crystal; space group; functional; effective valence band density of states (300 K) [cm^-3]; energy separation to the next valence band of the same spin [eV]; ΔE to VB top of opposite spin [eV]
F6H2Mn; #15; r2SCAN+U+rVV10; 7.8e+20; 0.00; 0.33
gamma-MnO2; C2/m; r2SCAN+U; 1.1e+20; 0.55; 0.32
MgFe3Cr8O16 (magnesium iron chromium oxide); #115; r2SCAN+U; 5.7e+20; 0.00; 0.90
CsLiMoBr6 (cesium lithium molybdenum bromide); #5; r2SCAN+U+rVV10; 1.2e+20; 0.09; 0.29
CuNiV4O12 (copper nickel vanadium oxide); #5; r2SCAN+U; 6.2e+20; 0.49; 0.43
ScPaVO6 (scandium protactinium vanadium oxide); #5; r2SCAN; 6.2e+20; 0.02; 1.62
Na3YPu2S6 (sodium yttrium plutonium sulfide); #12; r2SCAN; 4.7e+19; 0.01; 1.74
TlMnScF6 (thallium manganese scandium fluoride); #149; r2SCAN+U; 3.1e+20; 0.00; 1.27
Fr2RbFeF6 (francium rubidium iron fluoride); #225; r2SCAN+U; 1.1e+21; 0.00; 0.98
C12H24Cl2CuMn2N4O8; #2; r2SCAN+rVV10; 1.5e+21; 0.71; 0.00
Y2CuFeO6 (yttrium copper iron oxide); #14; r2SCAN+U; 2e+19; 0.00; 0.32
Fr2MoBr6 (francium molybdenum bromide); #225; r2SCAN+U+rVV10; 2e+20; 0.09; 0.13
BaCo4InO7 (barium cobalt indium oxide); #1; r2SCAN+U; 1.3e+20; 0.09; 0.03
KYbMo2O8 (potassium ytterbium molybdenum oxide); #60; r2SCAN; 1.6e+20; 0.00; 0.14
C8H12N2NiO4S; #26; r2SCAN+rVV10; 4.2e+20; 0.00; 0.16
Tl2AcPuS4 (thallium actinium plutonium sulfide); #10; r2SCAN+rVV10; 1e+20; 0.03; 0.65